Calculated properties

formula	system	method	remark	result
atomic Ti adlayer on Al-terminated Al₃Ti(110)	1.4 nm² cell	r2SCAN+rVV10//rev-vdW-DF2	not checked against measurements	E_f per adsorbate at 0.7 nm⁻² (average, referenced to bulk Ti) 0.58 eV
atomic N adlayer on Si-terminated CoSi₂(111)	1.12 nm² cell	r2SCAN+rVV10//rev-vdW-DF2	not checked against measurements; the surface itself rearranges; lies above a mixture of thinner and denser layers in rev-vdW-DF2; may be far too high, as forms that rebuild the surface were set aside	integral formation energy per adsorbate at 9.9 nm⁻², referred to gaseous N₂ -0.35 eV
an adlayer of C2H5 on Mo(110)	1.12 nm² cell	RPBE//rev-vdW-DF2	-	average formation energy per adsorbate with respect to CH₄ and H₂ gases, 0.9 adsorbates/nm² 1.32 eV; average formation energy per adsorbate with respect to CH₄ and H₂ gases, 1.8 adsorbates/nm² 1.35 eV; average formation energy per adsorbate with respect to CH₄ and H₂ gases, 2.7 adsorbates/nm² 1.37 eV; average formation energy per adsorbate with respect to CH₄ and H₂ gases, 3.6 adsorbates/nm² 1.39 eV; average formation energy per adsorbate with respect to CH₄ and H₂ gases, 4.5 adsorbates/nm² 1.53 eV; average formation energy per adsorbate with respect to CH₄ and H₂ gases, 5.3 adsorbates/nm² 1.58 eV
CN/Mo₃Si(110) adlayer system with Si termination	1.35 nm² cell	rev-vdW-DF2	not checked against measurements; the surface itself rearranges; at best metastable in rev-vdW-DF2; may be far too high, as forms that rebuild the surface were set aside	integral formation energy per adsorbate at 13.3 nm⁻² coverage, vs. CH₄(g), NH₃(g) and H₂(g) 2.94 eV